We ran r²SCAN+rVV10 on monoclinic Cd₅Zr₂Se₄Cl₁₀ [P2] (remark: or more) and found that its effective electron mass mn* in the direction of largest mass is 50 mₑ and its highest hole effective mass in any crystal direction is 50 mₑ.

We ran r²SCAN+rVV10 on RbSn2IBr4 [I4/mcm] (remark: or more) and found that its effective electron mass mn* in the direction of largest mass is 50 mₑ.

We ran r²SCAN on rhombohedral WSi₂N₄ [R3m] (remark: or more) and found that its effective electron mass mn* in the direction of largest mass is 50 mₑ and its energy separation between the highest and second-highest valence bands at the VBM k-point is 3.00 eV.

When monoclinic WS₄ [C2] is calculated with r²SCAN+D4 (remark: or more), the effective electron mass mn* in the direction of largest mass is 50 mₑ.

When KLaTiO4 [P4/nmm] is calculated with a calculation of effective masses (r²SCAN on HSE06's structure, without spin-orbit coupling) (remark: or more), the effective electron mass mn* in the direction of largest mass is 50 mₑ.

When trigonal Al₄As₂O₉ [P-3c1] is calculated with r²SCAN (remark: or more), the effective electron mass mn* in the direction of largest mass is 50 mₑ.

When GaAsCl [P-3m1] is calculated with r²SCAN+rVV10 (remark: or more), the effective electron mass mn* in the direction of largest mass is 50 mₑ.

As measured, WO3 (P21/c) has an electron mass of 0.9 m_e (298 K, approximate value). When tetragonal WO₃ [I4mm] is calculated with r²SCAN+D4 (remark: or more), the effective electron mass mn* in the direction of largest mass is 50 mₑ and the highest hole effective mass in any crystal direction is 50 mₑ.

When orthorhombic TaO₂I [Cmcm] is calculated with r²SCAN (remark: or more), the effective electron mass mn* in the direction of largest mass is 50 mₑ.

We ran r²SCAN+rVV10 on monoclinic SrGeI₄ [P2₁/m] (remark: or more) and found that its effective electron mass mn* in the direction of largest mass is 50 mₑ.

We ran r²SCAN on tetragonal SrCaTiO₄ [I4mm] (remark: or more) and found that its effective electron mass mn* in the direction of largest mass is 50 mₑ.

We ran r²SCAN+rVV10 on Ba2HfS4 [I4/mmm] (remark: or more) and found that its effective electron mass mn* in the direction of largest mass is 50 mₑ.